Calculated properties

Calculations on Zr4RhGe in I422 with HISS+SOC yield a calculated band gap of 0.00 eV.
Calculations on BaCoGa₆ in P4/mmm with HISS yield a C33 of 135.6 GPa, a C44 of 38.45 GPa and a ν_H of 0.263.
With LDA, we obtain for a Ga-on-In substitution in InAl₄Te₇ in Pmn2₁ (substitution level 1/4) a calculated widest DOS gap near the Fermi level E_F of 1.311 eV and a calculated ε(lowest unoccupied) − ε(highest occupied) of 0.000 eV.
With MACE-MPA-0 (machine-learned potential), we obtain for the Ti₂Ni₂AlBi (1 1 0) surface in I4̄2d (4.1 Å thin film) a surface energy σ of 1.24 J m-2.
With HSE, we obtain for the Co₆Cu (0 0 1) surface in C2/m (7.3 Å thin film) a calculated band gap of 0.00 eV.
With MS-B86bl, we obtain for the Pt₂Pd (1 1 0) surface in I4/mmm (9.8 Å thin film) (remark: doubtful: it includes the strain energy of another functional's geometry) a surface energy σ of 1.95 J m-2.
With PET-OMat-S (machine-learned potential), we obtain for the ordered Mg₀.₂₅Cd₀.₂₅Zn₀.₅Se (0 1 0) surface in Cm (10.3 Å thin film) a surface energy σ of 0.32 J m-2.
With MS0, we obtain for a Co-on-Mn substitution in TiMnCu₄In₂ in P4/mmm (substitution level 1/4) a mean density of states in a window of roughly ±0.4 eV centred on E_F of 0.387 states/eV per atom, a spin polarization ratio near the Fermi energy of 10.78 %, a total spin magnetic moment of the cell of 16.91 μ_B and a maximum spin magnetic moment on a single atom of 4.013 μ_B.